Simulation summary

Li<sub>4</sub>VF<sub>7</sub> (F-43m)
functional: r2SCAN+U
D<sub>calc</sub>: 2.48 g/cm3
energy above the lowest-energy combination of other phases: 28 meV atom⁻¹

NiAs-type CoS (P6<sub>3</sub>/mmc)
functional: DFT (PBE)
D<sub>calc</sub>: 6.07 g/cm3
energy above the lowest-energy combination of other phases: 196 meV atom⁻¹
cohesive energy (E<sub>coh</sub>): 4.32 eV/atom
density of states at the Fermi level: 0.83 per eV per atom
expt.: density = 5.45 g/cm³ (sulfur-rich CoS1+x, x = 0.04-0.13), cohesive energy = 4.1 eV per atom

La<sub>5</sub>Ni<sub>2</sub>Sn (Fmmm)
functional: DFT (r2SCAN)
D<sub>calc</sub>: 6.87 g/cm3
energy above the lowest-energy combination of other phases: 82 meV atom⁻¹
cohesive energy (E<sub>coh</sub>): 4.39 eV/atom
density of states at the Fermi level: 0.79 per eV per atom

δ-Ni<sub>3</sub>Sb
functional: DFT (r2SCAN)
D<sub>calc</sub>: 9.87 g/cm3
energy above the lowest-energy combination of other phases: 27 meV atom⁻¹
cohesive energy (E<sub>coh</sub>): 4.23 eV/atom
density of states at the Fermi level: 0.70 per eV per atom